crystal	symmetry	system	theory	remark	result
Ge dangling bond back-bonded to three O atoms near the GeO₂/Ge(001) interface	-	3.7 Å into the amorphous GeO2 from interface 2, total charge 0, reaction: Ge-Cl + H2O → Ge-OH + HCl	RPBE	one path at one site in one model; an end point may not be fully relaxed; not checked against measurements	E(initial) w.r.t. isolated passivated site (q = 0) + gas-phase H₂O 0.58 eV; transition-state energy relative to the isolated neutral passivated site and gas-phase H₂O 1.15 eV; EFS relative to isolated neutral passivated site + H₂O(g) -0.05 eV
MgO	Fm-3m	vanadium (V, which isn't a vacancy) on Mg's site, net spin 2 μB at charge +1 and 3 μB at charge 0	DD-r2SCAN	such values missed their lab check	emission FWHM at 0 K for electron capture in charge state +1 0.80 eV; PL band width W(0 K) for hole capture by the 0 state 0.78 eV
beta-gallia	-	Hg-on-Ga substitution, charge +1, spin 1, on the Ga site with 6 O at a mean 2.00 Å, about Cs symmetry, nucleus: O with 3 Ga at 1.89 to 2.08 Å and 1 Hg at 2.20 Å, 2.2 Å from the atom with the most spin, mean of 2 alike	PBEsol on HSE06 geometries	-	isotropic ¹⁷O hyperfine constant A_iso -16.7 MHz; ¹⁷O anisotropic hfi parameter (A∥ − a)/2 -15.8 MHz; ¹⁷O NQCC -2.89 MHz; integrated spin magnetization in the atom's Voronoi volume 0.192 electrons
N₂O(ads) → N₂(ads) + O(ads) on Mo(110) at a CO precoverage of 10.7 nm⁻²	-	surface cell area 1.12 nm²	harmonic transition-state theory on optB88-vdW//rev-vdW-DF2	the same calculation in rev-vdW-DF2 missed its lab check on clean surfaces' barriers; the layer rearranges into a higher form than its reference, and a lower one may exist; any barrier to entering the layer is left out	log10 of the unblocked reaction probability per gas-surface encounter at 300 °C (no blocking by the layer) 0.0